Computed values

crystal; system; theory; remark; result
a 6-atom Cu cluster on monolayer WS2; lowest heaped or upright form; r2SCAN+rVV10; -; "minimum intra-cluster Cu-Cu bond length 2.34 Å; shortest adsorbate–S(surface) distance 2.22 Å; qB(cluster) 0.69 e; Hirshfeld-partitioned net spin moment on the supported cluster 0.0 μ_B; E_adh (vs. isolated cluster at its as-adsorbed geometry, positive if bound) 3.39 eV"
a 6-atom Cu cluster on bare GaAs(110); lowest heaped or upright form; r2SCAN+rVV10; an atom lies within the surface; "minimum intra-cluster Cu-Cu bond length 2.44 Å; shortest adsorbate–Ga(surface) distance 2.35 Å; qB(cluster) 0.62 e; Hirshfeld-partitioned net spin moment on the supported cluster 0.0 μ_B; E_adh (vs. isolated cluster at its as-adsorbed geometry, positive if bound) 10.85 eV"
4-atom Cu nucleus on a Ru(0001) substrate; lowest-energy flat-lying configuration; r2SCAN+rVV10; -; "minimum intra-cluster Cu-Cu bond length 2.48 Å; shortest adsorbate–Ru(surface) distance 2.47 Å; qB(cluster) 0.13 e; Hirshfeld-partitioned net spin moment on the supported cluster 0.0 μ_B; E_adh (vs. isolated cluster at its as-adsorbed geometry, positive if bound) 9.27 eV"
adsorbed Cu 5-mer on clean rutile-type TiO2(110); lowest-energy flat-lying configuration; r2SCAN+rVV10; depends on the slab's thickness; "minimum intra-cluster Cu-Cu bond length 2.32 Å; shortest adsorbate–O(surface) distance 2.01 Å; qB(cluster) 1.17 e; Hirshfeld-partitioned net spin moment on the supported cluster 0.0 μ_B; E_adh (vs. isolated cluster at its as-adsorbed geometry, positive if bound) 6.00 eV"
Cu_3 cluster on the clean MgO(100) surface; most stable 3D or vertical isomer; r2SCAN+rVV10; -; "minimum intra-cluster Cu-Cu bond length 2.25 Å; shortest adsorbate–O(surface) distance 1.95 Å; qB(cluster) -0.25 e; Hirshfeld-partitioned net spin moment on the supported cluster 0.7 μ_B; E_adh (vs. isolated cluster at its as-adsorbed geometry, positive if bound) 2.61 eV"
2-atom Cu nucleus on a Mo(110) substrate; lowest-energy flat-lying configuration; r2SCAN+rVV10; -; "minimum intra-cluster Cu-Cu bond length 2.49 Å; shortest adsorbate–Mo(surface) distance 2.49 Å; qB(cluster) -0.53 e; Hirshfeld-partitioned net spin moment on the supported cluster 0.0 μ_B; E_adh (vs. isolated cluster at its as-adsorbed geometry, positive if bound) 5.82 eV"
6-atom copper cluster supported on bare β-Si3N4(0001); lowest-energy flat-lying configuration; r2SCAN+rVV10; the surface is metastable, as it has a lower form; "minimum intra-cluster Cu-Cu bond length 2.34 Å; shortest adsorbate–N(surface) distance 1.95 Å; qB(cluster) 1.41 e; Hirshfeld-partitioned net spin moment on the supported cluster 0.0 μ_B; E_adh (vs. isolated cluster at its as-adsorbed geometry, positive if bound) 13.54 eV"
6-atom Cu cluster on α-cristobalite SiO2(101) with 4.9 F per 100 Å²; most stable 3D or vertical isomer; r2SCAN+rVV10; -; "minimum intra-cluster Cu-Cu bond length 2.26 Å; shortest adsorbate–O(surface) distance 2.08 Å; qB(cluster) 0.13 e; Hirshfeld-partitioned net spin moment on the supported cluster 0.0 μ_B; E_adh (vs. isolated cluster at its as-adsorbed geometry, positive if bound) 0.92 eV"